{"formula": "V_O–H complex near the a-HfO₂/a-InGa₃Zn₂O₈ interface", "case": "2.0 angstroms inside the HfO₂ (amorphous) from interface 1", "xc": "r2SCAN meta-GGA", "remark": "one site in one model; includes a wider rearrangement of the stack; a lower structure may be missing; the passivant doesn't stay bonded at the defect; its depth differs with its charge; not checked against measurements", "dissociation energy for release of a free H atom, E_F = E_VBM of a-InGa₃Zn₂O₈ [eV]": 4.67, "binding energy E_b referenced to an isolated H atom, positive for a bound state, for the Fermi level at the middle of the amorphous InGa₃Zn₂O₈ band gap [eV]": 3.82, "hydrogen binding energy (positive when bound, relative to the free atom) for E_F at the bottom of the conduction band of amorphous InGa₃Zn₂O₈ [eV]": 2.96}
{"formula": "step CH₃OH* → CH₂OH* + H* on hfac-precovered Rh(211) (1.7 hfac/nm²)", "case": "1.78 nm² cell, hfac: hexafluoroacetylacetonate", "xc": "harmonic transition-state theory on RPBE//rev-vdW-DF2", "remark": "the layer has a lower arrangement that the search missed; the layer rearranges into a higher form than its reference, and a lower one may exist; the search may have missed a lower arrangement of the layer; any barrier to entering the layer is left out", "log10 of the unblocked reaction probability per gas-surface encounter at 300 °C (no blocking by the layer)": -11.0}
{"formula": "bare Ir(111)", "case": "band of the skeletal bend at N bonded to two C and two Ir (mixed with the skeletal bend at Ir bonded to 9 Ir and N; antisymmetric Ir-N stretch of N bonded to two C and two Ir; the 2nd highest in wavenumber of 3 such; one mode per cell) at the reacting site after the step Ti(NMe2)4 → Ti(NMe2)3* + NMe2*, 1.0 nm² cell", "xc": "DFT (PBEsol)", "remark": "not checked against measurements; the product may have lower forms", "I_IR per cell (E ⊥ surface) [km/mol]": 0.1}
{"formula": "MoO₂I₂* dissociation to MoO₂I* + I* on NH/Mo(110) with 10.7 NH species/nm²", "case": "1.12 nm² surface supercell", "xc": "r²SCAN+rVV10//rev-vdW-DF2", "remark": "the same calculation in rev-vdW-DF2 missed its lab check on clean surfaces' barriers; the layer rearranges into a higher form than its reference, and a lower one may exist", "activation energy from the adsorbed reactant [eV]": 1.22, "E_TS − E(gas-phase reactant) [eV]": -2.29, "difference in gas-referenced transition-state energy between the covered and clean surfaces (covered − clean) [eV]": 4.33}
{"formula": "amorphous SiO2 with 4.1 F per nm²", "case": "etch step (*O)2SiF2 + FNO(g) → (*O)SiF3 + *ONO (FNO breaking the Si-O back bond; once the site has reacted with 1 HF), at the Si that starts bonded to F at 1.56, F at 1.57, O at 1.60 and O at 1.60 Å, whose 1.60 Å bond breaks, 1.45 nm² cell", "xc": "transition-state theory on HSE06-D3(BJ)//r²SCAN+rVV10 with a CCSD(T) cluster correction", "remark": "r2SCAN+rVV10 missed its lab check on barriers; a lower path may exist; one patch of a glass that a learned potential made; one site of one small amorphous model; the surface is metastable, as it has a lower form", "log10 of the elementary-step rate per free surface site in s⁻¹ from the gas at p = 1 Torr and T = 25 °C": -1.8, "log10 of the elementary-step rate per free surface site in s⁻¹ from the gas at p = 1 Torr and T = 250 °C": -0.8, "log10 of the elementary-step rate per free surface site in s⁻¹ from the gas at p = 1 Torr and T = 600 °C": 0.0, "log10 of the rate constant in s⁻¹ for reaction from the adsorbed state at 25 °C": 4.8, "log10 of the rate constant in s⁻¹ for reaction from the adsorbed state at 250 °C": 7.5, "log10 of the rate constant in s⁻¹ for reaction from the adsorbed state at 600 °C": 8.9}
{"formula": "the aqueous cleavage of the Si-O bond of Si-OH at a corner of the cube Si8O12, whose other corners bear H (a cluster model of SiO2) by water (helped by H3PO4)", "case": "3 further explicit waters, etchant at 1 mol/L, an alternative to the lowest path found, associative path", "xc": "r²SCAN-D4/SMD//B3LYP-D4", "remark": "this method missed its lab check", "activation free energy at 25 °C (largest rise from the reactants or any earlier minimum) [kJ/mol]": 73.3}
{"formula": "ScF₃(100) at its fivefold site", "case": "reaction Sc* + 3 F* + NH3(g) → Sc vacancy + ScF2(NH2)(g) + HF(g) at a top Sc atom (originally bonded to 5 F), surface unit cell of 1.62 nm²", "xc": "r²SCAN+rVV10", "remark": "this method missed its lab check on which materials etch; includes a rearrangement of the surface; the vacancy's form may be peculiar to r2SCAN+rVV10", "net reaction energy per atom removed [eV]": 6.70}
{"formula": "diffusion of the F interstitial or interstitialcy along the Σ7 (21-30) twin boundary in WC-type TaN", "xc": "RPBE", "remark": "not checked against measurements", "migration barrier E_m, [0001] direction [eV]": 1.68, "migration barrier E_m, [45̄10] direction [eV]": 3.81, "migration barrier along the easiest direction, referenced to bulk [eV]": -1.69, "migration barrier in the easiest direction minus the bulk's, plus the segregation energy [eV]": -5.63}
{"formula": "baddeleyite-type hafnium(IV) oxide", "case": "lanthanum–zirconium defect pair (LaHf–ZrHf), charge +1, spin 1, about C1 symmetry, nucleus: O with 2 Hf at 2.05 to 2.11 Å, 1 O at 2.10 Å and 1 La at 2.34 Å, 3.36 Å from the atom with the most spin", "xc": "HSE06 hybrid DFT", "isotropic hyperfine parameter a for ¹⁷O [MHz]": -28.4, "anisotropic part b of the ¹⁷O hyperfine interaction (A∥ = a_iso + 2b) [MHz]": -40.7, "e²qQ/h for ¹⁷O [MHz]": -8.19, "asymmetry parameter of the electric-field-gradient (EFG) tensor": 0.31, "site spin magnetisation (Voronoi-cell integration) [electrons]": 0.490, "s-orbital spin population in the atom's PAW sphere [electrons]": 0.010}
{"formula": "bare InP(110)", "case": "N atom (in H3N2; bonded to H and N, and to In of the surface) of the adsorbed product of the step N2H4 → NHNH2* + H* (N2H4 dissociates at a bond to H), coverage 0.68 per nm²", "xc": "r²SCAN on r²SCAN+rVV10 geometries", "remark": "the product may have lower forms", "ground-state Bader charge of N [e]": -0.87, "Bader atomic charge q(N) in the core-hole final state, hole charge counted [e]": -0.87, "number of electrons gained by the adsorbate on core-hole formation from Bader analysis, which overestimates the charge transfer": 0.44}
{"formula": "amorphous In-Ga-Zn oxide (In:Ga:Zn = 1:3:6)", "case": "Zn atom (bonded to 4 O; 2.72 Å from the defect) at interstitial H (charge +1; as a hydroxyl; nearest metals Ga at 2.4 Å, Ga at 2.5 Å, Zn at 2.6 Å, Zn at 2.7 Å and Ga at 2.9 Å)", "xc": "r2SCAN meta-GGA", "remark": "not checked against measurements; a learned potential made the glass; without the cell's charged background, about 0.2 eV higher per unit of positive charge; with the core hole its sign may differ", "initial-state Zn 1s core-level binding energy shift relative to the Zn average in the defect-free film [eV]": 0.16, "initial-state contribution to the Zn 1s binding energy shift, referenced to the same atom with no defect present [eV]": 0.17}
{"formula": "cubic CoSi₂ (cobalt disilicide)", "sg": "Fm3̄m, cubic", "case": "vacancy-mediated iron diffusion, at a Co lattice site with a paired Co vacancy, rich limits bounded by the pure elements or by spontaneously forming vacancies, no competing compounds included", "xc": "r2SCAN meta-GGA", "remark": "this method missed its lab check; an upper bound; a lower path may be missing; diffusion in real samples may be far faster", "diffusion activation energy at the equilibrium vacancy concentration under Co-rich conditions [eV]": 4.28, "diffusion activation energy at the equilibrium vacancy concentration under Si-rich conditions [eV]": 3.05}
{"formula": "gas-phase DEA channel W(PF₃)₄ + e⁻ → W(PF₃)₃⁻ + PF₃", "xc": "PBE0-D3(BJ)//ωB97X-D3(BJ)", "remark": "not checked against measurements", "thermodynamic threshold (T = 0 K) [eV]": -0.37}
{"formula": "hydroxylated β-Ga₂O₃(010) with 5.8 terminal and 5.8 bridging OH/nm²", "case": "reaction O-H* + In(acac)3 → O-In(acac)2* + Hacac (first ligand exchange), surface cell area 1.37 nm²", "xc": "r²SCAN+rVV10", "remark": "this method missed its lab check on barriers; the saddle may be that of another motion", "max(E_j − E_i) over all states i and later states j of the reaction path, including the desorbed state [eV]": 1.40}
{"formula": "substitutional Si_Hf defect at the (010) 180° domain wall of Pca2_1 Hf₀.₅Zr₀.₅O₂", "case": "in-register polar layers, tetragonal pattern unchanged, c-axis alternating cation layers, biaxial strain -2% normal to the polar axis, defect charge 0, non-polar parent-cell position (0, 0, 0), 1 defect/53 Å² of wall", "xc": "HSE06 on r²SCAN+rVV10 geometries", "remark": "not checked against measurements", "absolute value of the defect energy difference between the two domains [eV]": 0.003}
{"formula": "C-type yttrium sesquioxide", "case": "germanium–oxygen defect pair (Ge_{Y}–Oᵢ), q = +1, 6-fold coordinated Y site, host Y–O bond lengths 2.25–2.33 Å", "xc": "r2SCAN meta-GGA", "remark": "such values missed their lab check, which had only other elements", "initial-state Y 3d core-level binding energy shift relative to the pristine crystal for an atom 3.2 Å from the defect center [eV]": 0.28, "initial-state Y 3d core-level binding energy shift relative to the pristine crystal for an atom 3.4 Å from the defect center [eV]": 0.20, "initial-state Y 3d core-level binding energy shift relative to the pristine crystal for an atom 3.5 Å from the defect center [eV]": 0.30, "Y 3d binding-energy shift from the defect-free crystal in the initial-state approximation (average of 2 atoms 3.6 Å from the defect center) [eV]": 0.49, "initial-state Y 3d core-level binding energy shift relative to the pristine crystal for an atom 4.1 Å from the defect center [eV]": 0.59}
{"formula": "MoSi2", "sg": "I4/mmm", "case": "Rh migration by the interstitial mechanism", "xc": "optB86b-vdW on r²SCAN geometries", "remark": "not checked against measurements", "migration barrier within the (001) plane [eV]": 2.98, "E_m (3D), upper bound [eV]": 3.44}
{"formula": "non-crystalline In-Zn oxide of metal composition In:Zn = 5:1", "case": "In atom (with a share of the trapped electrons; neighbours O at 2.10, 2.17 and 2.23 Å; nearest metal Zn at 2.71 Å; 3.84 Å from the defect) at interstitial H (charge -1; as a hydroxyl; nearest metals Zn at 2.4 Å, Zn at 2.4 Å, Zn at 2.5 Å, In at 2.5 Å and In at 3.1 Å)", "xc": "LAK on r²SCAN geometries", "remark": "such values missed their lab check, which had only other elements; a learned potential made the glass; metals trap two of the electrons, and in HSE06 such forms are almost never as stable as charge +1; includes a lasting rearrangement of the glass", "¹¹⁵In quadrupolar coupling constant C_Q [MHz]": -339, "EFG tensor asymmetry": 0.48}
{"formula": "CdTe (cadmium(II) telluride)", "case": "cadmium-site vacancy (VCd), total magnetization (μB): 0 for q = 0, 1 for q = -1", "xc": "DD-r²SCAN", "remark": "one charge is never the lowest (negative U); one vibration describes it poorly; such values missed their lab check", "effective phonon energy at charge 0, 0/-1 configuration coordinate [meV]": 16, "Huang–Rhys factor S for relaxation in charge state -1 from the geometry of charge state 0": 110, "effective phonon energy at charge -1, 0/-1 configuration coordinate [meV]": 14}
{"formula": "4H-carborundum", "sg": "P6₃mc, hexagonal", "case": "aluminum–oxygen defect pair (AlSi–OC), lowest-energy configuration for each charge state", "xc": "DD-r²SCAN", "remark": "not checked against measurements", "lowest eigenvalue of the elastic dipole tensor in charge state -1, with the Fermi level at the VBM (positive for lattice expansion) [eV]": -0.7, "middle principal elastic dipole moment at charge -1, Fermi level at VBM (sign convention: positive expands the crystal) [eV]": 5.4, "largest principal elastic dipole component, q = -1, Fermi level referenced to and set at the VBM (positive sign for lattice dilation) [eV]": 20.5}
{"formula": "hydroxylated α-Al₂O₃(0001) (15.3 bridging OH nm⁻²)", "case": "reaction O-H* + TiCp(NMe2)3 → O-Ti(C5H5)(NMe2)2* + HNMe2 (first ligand exchange), 1.37 nm² surface cell", "xc": "RPBE//r²SCAN+rVV10", "remark": "not checked against measurements; other bonds change too", "E_rxn (non-interacting reactants to non-interacting products) [eV]": 1.18}
{"formula": "ZnO (zinc monoxide)", "case": "silver–lithium defect pair (Ag_{Zn}–Liᵢ), charge 0, Cs symmetry, local vibrational mode: the 4th highest of 6, in a phonon gap", "xc": "r2SCAN meta-GGA", "angle between the c axis and the displacement of the defect Li atom [°]": 1}
{"formula": "interstitial O near the a-HfO₂/a-In₂O₃ interface", "case": "2.9 Å into amorphous In₂O₃ from interface 2, bonded to 1 Hf + 2 In at charge +1 and to 4 In at charge -2", "xc": "TASK", "remark": "one site in one model; the glass itself may hold the carrier; the defect moves or rebonds away from this site; not converged with the cell's size; the same calculation in HSE06 missed its lab check", "0/-2 CTL referenced to the VBM of amorphous In₂O₃ [eV]": 1.39}
{"formula": "clean Si₀.₅Ge₀.₅(100)-p(2×2) with buckled dimers", "case": "surface Si atom (bonded to 2 Si and Ge, and to F of the adsorbate; 0.5 Å below the adsorbate-free surface's top heavy atom) beside reacted SF6 (split into F3S (on Ge), F (on Ge) and 2 × F (on Si)), adsorption density 0.82 nm⁻²", "xc": "r²SCAN on r²SCAN+rVV10 geometries", "remark": "one random arrangement of the alloy; other products may be lower", "ground-state Bader charge of Si [e]": 0.92, "Bader atomic charge q(Si) in the core-hole final state, hole charge counted [e]": -0.03}
{"formula": "wurtzite AlN", "sg": "P63mc", "case": "Ga on Al's site next to Y on Al's site, charge +1, spin 1/2, about C1 symmetry, nucleus: Y with 5 N at 2.14 to 2.85 Å, part of the defect, 2.2 Å from the atom with the most spin", "xc": "PBEsol on HSE06 geometries", "site spin magnetisation (Voronoi-cell integration) [electrons]": 0.046}
{"formula": "amorphous InGaZnO4 of low density (5.24 g/cm³)", "case": "H atom (neighbours Zn at 1.75 Å (which has 2 O), In at 1.90 Å (3 O); nearest O at 2.53 and 2.93 Å) at an O vacancy holding one H (charge 0; as H on metal; the missing O was bonded to 2 In, 1 Ga and 1 Zn; nearest metals Zn at 1.7 Å, Ga at 1.9 Å, In at 2.3 Å, In at 2.6 Å and In at 3.9 Å)", "xc": "r2SCAN meta-GGA", "remark": "a learned potential made the glass; this form is never the stable one in HSE06", "s-orbital spin population in the atom's PAW sphere [electrons]": 0.032}
{"formula": "a single N adatom on Ru(10-10)", "xc": "transition-state theory on RPBE with PBEsol's prefactor", "remark": "the same calculation in r2SCAN+rVV10 missed its lab check on barriers; the slab's magnetism may be an artefact", "rate constant k_hop(25 °C) per path, easiest direction [s⁻¹]": 380, "rate constant k_hop(100 °C) per path, easiest direction [s⁻¹]": 47000, "rate constant k_hop(250 °C) per path, easiest direction [s⁻¹]": 1.2e+07, "rate constant k_hop(400 °C) per path, easiest direction [s⁻¹]": 2.5e+08}
{"formula": "α-PdCl₂ (110)", "case": "reaction Pd* + 2 Cl* + H2(g) → Pd vacancy + PdHCl(g) + HCl(g) at a top Pd atom (originally bonded to 4 Cl), surface unit cell of 1.55 nm²", "xc": "r²SCAN+rVV10", "remark": "this method missed its lab check on which materials etch", "net reaction energy per atom removed [eV]": 5.44}
{"formula": "amorphous mixed oxide of indium, gallium and zinc in the atomic proportions 1:4:1", "case": "O atom (bonded to 2 Ga and 1 Zn; 2.66 Å from the defect) at interstitial H (charge -1; as H on metal; nearest metals Ga at 1.7 Å, Zn at 1.9 Å, Ga at 2.5 Å, Ga at 2.6 Å and Ga at 3.2 Å)", "xc": "r2SCAN meta-GGA", "remark": "not checked against measurements; a learned potential made the glass; usually not the lowest form at this charge; without the cell's charged background, about 0.2 eV higher per unit of positive charge; with the core hole its sign may differ", "initial-state O 1s core-level binding energy shift relative to the O average in the defect-free film [eV]": -0.63, "initial-state contribution to the O 1s binding energy shift, referenced to the same atom with no defect present [eV]": -0.25}
{"formula": "alpha-quartz GeO2", "sg": "P3121", "case": "Ti migration by the interstitial mechanism, path: the lowest for long-range travel along one line, charge +4", "xc": "r2SCAN meta-GGA", "remark": "not checked against measurements", "diffusion energy barrier [eV]": 1.13}
{"formula": "Ge (germanium)", "case": "bismuth–sulfur defect pair (BiGe–SGe), total magnetization (μB): 1 for q = 0, 0 for q = -1", "xc": "HISS", "remark": "it has rearranged away from the named sites; one charge is never the lowest (negative U); from an extrapolated curve; such values missed their lab check", "Franck–Condon energy E_FC in final charge state -1, from the ground-state geometry of initial charge state 0 [eV]": 0.32, "Huang–Rhys factor S for relaxation in charge state -1 from the geometry of charge state 0": 26}
{"formula": "amorphous mixed oxide of indium, gallium and zinc in the atomic proportions 3:2:1", "case": "O atom (bonded to 2 In and 1 Ga; 2.82 Å from the defect) at an O vacancy holding one H (charge +1; as H on metal; the missing O was bonded to 2 In and 2 Ga; nearest metals Ga at 1.8 Å, Ga at 2.1 Å, In at 2.5 Å, In at 2.6 Å and In at 3.6 Å)", "xc": "LAK on r²SCAN geometries", "remark": "such values missed their lab check; a learned potential made the glass", "¹⁷O quadrupole coupling constant (C_Q) [MHz]": 5.78}